Simulation summary

Compound & Space group & Theory & E$_{form}$ [eV per atom] \\
\hline
YScAlN3 & Imm2 & PBEsol & -1.58 \\